Simulation summary

Nb2CS MAX phase (space group P6_3/mmc), dilute barium replacing niobium / r2SCAN meta-GGA / heat of solution at saturation: 7.84 eV / change of volume: 18.8 Å³ per solute atom
CdI2-type HfTe2, dilute solid solution of magnesium / r²SCAN+rVV10 (remark: it replaces Hf) / heat of solution at saturation: 0.76 eV / change of volume: -1.6 Å³ per solute atom
B2 MnNi (space group Pm-3m), dilute solid solution of aluminum / r2SCAN meta-GGA (remark: it replaces Mn) / heat of solution at saturation: 0.21 eV / change of volume: -1.7 Å³ per solute atom
Co2Ge (space group Pnma), dilute B solute on Ge's site / r2SCAN meta-GGA / heat of solution at saturation: 0.89 eV / change of volume: -4.7 Å³ per solute atom
calcium nickel carbide (Ca4Ni3C5) (space group C2/m), dilute solid solution of niobium / r2SCAN meta-GGA (remark: it replaces Ni) / heat of solution at saturation: 2.10 eV / change of volume: 14.7 Å³ per solute atom
Zr-Be compound ZrBe2 (space group P6/mmm), dilute solid solution of manganese / r2SCAN meta-GGA (remark: it replaces Be; Another defect let the crystal relax to a form that is 5 meV per atom lower, so the crystal may be unstable, though in a metal so small a gain may come from the sampling of k-points) / heat of solution at saturation: 0.78 eV / change of volume: 5.5 Å³ per solute atom / solute moment: 2.9 μB
Ca3Rh8B6 (space group Fmmm), dilute Mn solute / r2SCAN meta-GGA (remark: it replaces Ca) / heat of solution at saturation: 0.51 eV / change of volume: -3.8 Å³ per solute atom / solute moment: 4.5 μB
D03 Fe3Co (space group Fm-3m), dilute Rh solute / r2SCAN meta-GGA (remark: it replaces Fe) / heat of solution at saturation: 0.06 eV / change of volume: 4.6 Å³ per solute atom / solute moment: 0.9 μB